First-principles data

crystal & symmetry & theory & remark & enthalpy of formation [eV/atom] \\
\hline
Cu$_2$SbPS$_6$ & Cm & HSE & - & -0.17 \\
Al$_2$B$_4$N$_5$P & R3 & PBEsol+D3 & doubtful: it includes the strain energy of another functional's geometry & -0.76 \\
ZrRh & Cmcm & r2SCAN+rVV10 & - & -0.87 \\
IrO$_3$ & R-3c & MACE-MPA-0 (machine-learned potential) & - & -0.69 \\
BaTiAs$_2$O$_8$ & P-3 & SevenNet-l3i5 (machine-learned potential) & - & -2.06 \\
SrCa$_2$LaIr & P4/mmm & HSE & - & -0.30 \\
Co$_4$P$_4$Te$_3$Se & Pc & HSE & - & -0.35 \\
Mn$_2$Ni$_4$Zn$_3$ & C2/m & PET-OMat-S (machine-learned potential) & - & -0.17 \\
PtAg$_2$Cu$_3$ & Pmmm & GGA-PBEsol & - & 0.08 \\
TaRhCu$_4$ & F-43m & rev-vdW-DF2 & - & -0.12 \\
Co$_2$Ge$_3$ & C2/c & HSE & doubtful: it includes the strain energy of another functional's geometry & 0.07 \\
Mn2Ni4Au2N & I4/mmm & GGA-PBEsol & not the ground state & -0.08 \\
Pt$_4$TiSi$_3$ & Cmm2 & r²SCAN & doubtful: the cells may differ in a second way, such as a distortion that only some of them made, so their differences needn't come from the stated change & -0.60 \\
InGaF6 & R-3 & GAM & doubtful: it includes the strain energy of another functional's geometry & -2.70 \\
AuIn$_3$ & Pmmn & HSE & doubtful: it includes the strain energy of another functional's geometry & -0.12 \\
NaLi4NBr2 & R-3m & r²SCAN & - & -1.14 \\